DFT results

When Zr4W3 (P6/mmm) is calculated with r2SCAN meta-GGA, the avg. Bader charge (Zr) is 0.83 e and the avg. Bader charge (W) is -1.11 e.

When hafnium digermanide (Fddd) is calculated with r2SCAN meta-GGA (remark: metallic, and in good metals electrons carry most of the heat), the electronic thermal conductivity from the Wiedemann–Franz law at room temperature is 50 W m-1 K-1, the bulk/shear modulus ratio is 1.40, the speed of longitudinal sound waves is 4.86 km s⁻¹, the transverse sound velocity is 2.94 km s⁻¹, the Debye-averaged speed of sound is 3.25 km s⁻¹, the T_Debye is 373 K and the minimum lattice thermal conductivity is 0.88 W m-1 K-1.

We ran r2SCAN meta-GGA on Er2Mg (I4/mmm) and found that its worst-axis ρ0λ is 23.2 ×10⁻¹⁶ Ω m² and its current spin polarization is -14 %.

We ran r2SCAN meta-GGA on Co5GaAl2B2 (P4/mbm) and found that its number of electrons in occupied 3d states per Co atom is 8.0, its cobalt 3d band centre (filled states only, Fermi level at zero) is -2.27 eV, its number of electrons in occupied 4s states per Ga atom is 1.1, its gallium 4s band centre (filled states only, Fermi level at zero) is -7.93 eV, its number of electrons in occupied 4p states per Ga atom is 2.5 and its gallium 4p band centre (filled states only, Fermi level at zero) is -4.42 eV.